DFT results

When BaCu3O6Sr2 [#191] is calculated with r2SCAN+U, the stabilization energy of the most stable spin configuration found, collinear or not, relative to the trial's own configuration is 7.0 meV per magnetic atom, the energy lowering due to spin noncollinearity with the structure frozen is 8.5 meV per magnetic atom, the relative spin angle θ for the closest neighbors that are not collinear is 120 deg, the noncollinear stabilization energy relative to the most stable collinear configuration is 7.0 meV per magnetic atom, the energy lowering from the most stable planar or collinear to a non-coplanar spin structure is 0.0 meV per magnetic atom and the EFM − E_min (minimum over collinear and non-collinear orders) is 109 meV per magnetic atom.

When KBa2SrCrTiRu2O12 [P21/m] is calculated with r2SCAN meta-GGA, the stabilization energy of the most stable spin configuration found, collinear or not, relative to the trial's own configuration is 0.0 meV per magnetic atom, the energy lowering due to spin noncollinearity with the structure frozen is 0.0 meV per magnetic atom, the noncollinear stabilization energy relative to the most stable collinear configuration is 0.0 meV per magnetic atom, the energy lowering from the most stable planar or collinear to a non-coplanar spin structure is 0.0 meV per magnetic atom, the EFM − E_min (minimum over collinear and non-collinear orders) is 196 meV per magnetic atom and the magnetization allowing for noncollinear spins is 0.00 T.

When InRuO4 [P21/c] is calculated with r2SCAN meta-GGA, the stabilization energy of the most stable spin configuration found, collinear or not, relative to the trial's own configuration is 0.0 meV per magnetic atom, the energy lowering due to spin noncollinearity with the structure frozen is 0.0 meV per magnetic atom, the noncollinear stabilization energy relative to the most stable collinear configuration is 0.0 meV per magnetic atom, the energy lowering from the most stable planar or collinear to a non-coplanar spin structure is 0.0 meV per magnetic atom, the EFM − E_min (minimum over collinear and non-collinear orders) is 129 meV per magnetic atom and the magnetization allowing for noncollinear spins is 0.00 T.

When Fe6Ga2Ir3O18Sc [#162] is calculated with r2SCAN meta-GGA, the stabilization energy of the most stable spin configuration found, collinear or not, relative to the trial's own configuration is 19.8 meV per magnetic atom, the energy lowering due to spin noncollinearity with the structure frozen is 25.0 meV per magnetic atom, the relative spin angle θ for the closest neighbors that are not collinear is 120 deg, the noncollinear stabilization energy relative to the most stable collinear configuration is 18.8 meV per magnetic atom, the energy lowering from the most stable planar or collinear to a non-coplanar spin structure is 0.0 meV per magnetic atom and the EFM − E_min (minimum over collinear and non-collinear orders) is 312 meV per magnetic atom.